Computed values

GGA-PBEsol gives Gd2MnFe2 (Immm) an electronic density of states near the Fermi level (within about 0.2 eV) of 1.122 states/eV per atom, a degree of spin polarisation around EF of 0.91 % and a highest spin magnetic moment among all atomic sites of 7.114 Bohr magnetons. HSE12s predicts that Nb5Mo3 (P4/mmm) (external pressure of 1.5 GPa) has an electronic density of states near the Fermi level (within about 0.2 eV) of 0.732 states/eV per atom. HSE gives Ag4LaY (F-43m) an electronic density of states near the Fermi level (within about 0.2 eV) of 0.780 states/eV per atom. N12 gives GaY2Ag (Fm-3m) an electronic density of states near the Fermi level (within about 0.2 eV) of 0.743 states/eV per atom and a Fermi velocity averaged over the Fermi surface of 2.542 10⁵ m/s. HSE gives ordered In0.25Ga0.75Sb0.75As0.25 (Cm) an electronic density of states near the Fermi level (within about 0.2 eV) of 0.008 states/eV per atom. GGA-PBEsol predicts that La5TiIn2N2 (I4/mmm) (remark: doubtful: the average over energy may be far from the value at the Fermi level itself, and can even change the other way) has an electronic density of states near the Fermi level (within about 0.2 eV) of 0.645 states/eV per atom. DFT-LDA predicts that Ag3AuInSn (P3m1) has an electronic density of states near the Fermi level (within about 0.2 eV) of 0.356 states/eV per atom. GGA-PBEsol predicts that MgSi (Cmcm) has an electronic density of states near the Fermi level (within about 0.2 eV) of 0.337 states/eV per atom, a Fermi velocity averaged over the Fermi surface of 7.808 10⁵ m/s, a Drude plasma energy ħω_p averaged over directions of 5.998 eV and a ρ × λ (directional average) of 12.47 10⁻¹⁶ Ω m². MS-B86bl gives BaMg2Zn2 (I4/mmm) an electronic density of states near the Fermi level (within about 0.2 eV) of 0.745 states/eV per atom. LDA+SOC predicts that AlZn3 (R-3m) has an electronic density of states near the Fermi level (within about 0.2 eV) of 0.290 states/eV per atom and a Fermi velocity averaged over the Fermi surface of 13.80 10⁵ m/s. r2SCAN+rVV10 predicts that RuNiZn2 (P4/mmm) (in the FeNiZn2 lattice) has an electronic density of states near the Fermi level (within about 0.2 eV) of 0.805 states/eV per atom and a Fermi velocity averaged over the Fermi surface of 3.869 10⁵ m/s. rVV10+SOC predicts that VTe2 (P6_3mc) has an electronic density of states near the Fermi level (within about 0.2 eV) of 0.899 states/eV per atom, a highest spin magnetic moment among all atomic sites of 1.308 Bohr magnetons and a largest magnitude of the atomic orbital moment μL of 0.041 Bohr magnetons. AM05 gives NbNi2 (Immm) an electronic density of states near the Fermi level (within about 0.2 eV) of 0.722 states/eV per atom and a Fermi velocity averaged over the Fermi surface of 3.933 10⁵ m/s. HSE predicts that Au2B (P63/mmc) (on the lattice of Pt2B) has an electronic density of states near the Fermi level (within about 0.2 eV) of 0.253 states/eV per atom. PBEsol+SOC predicts that FeCu2Al4 (I4/mmm) has an electronic density of states near the Fermi level (within about 0.2 eV) of 0.475 states/eV per atom. GGA-PBEsol gives HfMoSn (I4/mmm) (in the HfNbSn lattice) an electronic density of states near the Fermi level (within about 0.2 eV) of 0.697 states/eV per atom.